Calculated properties

[r²SCAN+rVV10] adsorbate-free Pt(111), surface Pt atom (bonded to 9 Pt, and to Cl of the adsorbate; level with the adsorbate-free surface's top heavy atom; one of 3 alike) beside reacted HCl (split into Cl (on Pt) and H (on Pt)), coverage 0.94 × 10¹⁴ cm⁻² (remark: other products may be lower): shortest bond length Pt-Pt = 2.68 Å, longest bond length Pt-Pt = 2.99 Å, bond length Pt-Cl (to the adsorbate) = 2.46 Å